Within r²SCAN + spin-orbit coupling, ordered Sn0.25Ge0.5Si0.25 [I-42d] (remark: The undoped crystal's own electrons and holes change the coefficient by 10 μV/K or more up to 10¹⁸ per cm³ at 600 K and up to 10¹⁹ at 900 K, and the second set's often at heavier doping and lower temperature too. Those values, of which some even have their sign reversed, hang on the gap, and on giving electrons and holes the same relaxation time. r2SCAN usually makes a gap too narrow. HSE06 gives these bands a gap of 0.92 eV) is found to have a σ/τ at zero doping and T = 300 K of 3.2e-05 ×10¹⁸ per Ω m s, a σ/τ at zero doping and T = 600 K of 0.030 ×10¹⁸ per Ω m s and a σ/τ at zero doping and T = 900 K of 0.40 ×10¹⁸ per Ω m s.

Within r²SCAN, La2Ti4O11 [C2/c] is found to have a low-frequency dielectric constant of 26.9.

Within r²SCAN, double perovskite Ca2AlNbO6 is found to have a peak center of the strongest Raman line of 831 1/cm, an area percentage of the strongest Raman peak of 46, a scattering efficiency of the most intense Raman band of 260 ×10⁻⁹ per cm per sr, a total Raman scattering efficiency of 570 ×10⁻⁹ per cm per sr and an average ion-clamped dielectric constant of 4.24.

Within HSE06 + spin-orbit coupling, free carriers (electrons) in PdPtS2 [Pmmm] is found to have a thermopower S with 1e+18 carriers/cm³ at 900 K of -543 μV/K, a thermopower S with 1e+19 carriers/cm³ at 900 K of -428 μV/K, a thermopower S with 1e+20 carriers/cm³ at 900 K of -244 μV/K and a thermopower S with 1e+21 carriers/cm³ at 900 K of -98 μV/K.

Sr2ZnS3 [Pnma] was studied in r²SCAN (remark: without LO-TO splitting), where its highest Γ-point phonon frequency equals 330 1/cm.

Within PBEsol+U, Sr3ZnIrO6 [C2/c] is found to have a frequency of the strongest IR mode of 573 1/cm, an integrated IR intensity (strongest peak) of 933 km/mol, a total intensity of the IR-active modes of 6904 km/mol and an ωLO,max of 634 1/cm.

Within r²SCAN+rVV10, CrTeS [P3m1] is found to have an average on-site IFC (Cr) of 150 N/m, an average on-site IFC (Te) of 72 N/m and an average on-site IFC (S) of 136 N/m.

Free carriers (electrons) in Sc2In4O9 [P-3c1] was studied in r²SCAN + spin-orbit coupling, where its thermopower S with 1e+18 carriers/cm³ at 600 K equals -440 μV/K, its thermopower S with 1e+19 carriers/cm³ at 600 K equals -248 μV/K and its thermopower S with 1e+20 carriers/cm³ at 600 K equals -92 μV/K.

Holes in the valence band of low-temperature Ru2Ge3 was studied in r²SCAN + spin-orbit coupling (remark: The undoped crystal's own electrons and holes change the coefficient by 10 μV/K or more up to 10¹⁸ per cm³ at 600 K and up to 10¹⁹ at 900 K, and the second set's often at heavier doping and lower temperature too. Those values hang on the gap, and on giving electrons and holes the same relaxation time. In the DFT code and without spin-orbit coupling, HSE06 gives these bands a gap of 0.87 eV), where its thermopower S with 1e+18 carriers/cm³ at 300 K equals 334 μV/K, its thermopower S with 1e+19 carriers/cm³ at 300 K equals 154 μV/K, its thermopower S with 1e+20 carriers/cm³ at 300 K equals 43 μV/K and its thermopower S with 1e+21 carriers/cm³ at 300 K equals 32 μV/K.

Within r²SCAN, ScOF (scandium oxide fluoride) [P21/c] is found to have a √⟨u²⟩ per Cartesian component for Sc at 0 K of 0.042 angstrom, a √⟨u²⟩ per Cartesian component for O at 0 K of 0.057 angstrom and a √⟨u²⟩ per Cartesian component for F at 0 K of 0.062 angstrom.

Electrons in MgSi2B12 [Pnma] was studied in HSE06 + spin-orbit coupling, where its thermopower S with 1e+18 carriers/cm³ at 300 K equals -512 μV/K, its thermopower S with 1e+19 carriers/cm³ at 300 K equals -316 μV/K, its thermopower S with 1e+20 carriers/cm³ at 300 K equals -139 μV/K and its thermopower S with 1e+21 carriers/cm³ at 300 K equals -36 μV/K.

Ti3Ni4Bi4 [I-42m] was studied in r²SCAN, where its ⟨ħω_LO⟩ equals 31 meV.

Electrons in BaSbF5 [Pbcm] was studied in r²SCAN + spin-orbit coupling, where its thermopower S with 1e+18 carriers/cm³ at 900 K equals -675 μV/K, its thermopower S with 1e+19 carriers/cm³ at 900 K equals -477 μV/K, its thermopower S with 1e+20 carriers/cm³ at 900 K equals -286 μV/K and its thermopower S with 1e+21 carriers/cm³ at 900 K equals -111 μV/K.

SrPdO3 [Cmcm] (for T = 600 K) was studied in r²SCAN, where its lattice thermal conductivity κL equals 12 W/(m·K), its isotopically pure lattice thermal conductivity equals 12 W/(m·K), its lattice contribution to the thermal conductivity with 100 nm grains equals 8.7 W/(m·K), its lattice heat diffusivity equals 3.7 mm²/s, its CV equals 3.16 MJ/(m³ K) and its heat-capacity-weighted anharmonic phonon linewidth as a percentage of frequency equals 1.5.

Within r²SCAN, pyrochlore-type Pd2In2O7 is found to have a √⟨u²⟩ per Cartesian component for Pd at 298 K of 0.047 angstrom, a √⟨u²⟩ per Cartesian component for In at 298 K of 0.067 angstrom and a √⟨u²⟩ per Cartesian component for O at 298 K of 0.069 angstrom.

Within r²SCAN, Cs2Al2Sb2O7 [P-3m1] is found to have a highest lattice vibrational frequency of 1036 1/cm, a highest LO phonon frequency at Γ of 1036 1/cm, an average phonon frequency of 346 1/cm, a first-moment Debye temperature of 663 K, a widest phononic band gap of 186 1/cm and a zero-point vibrational energy of 64.3 meV atom⁻¹.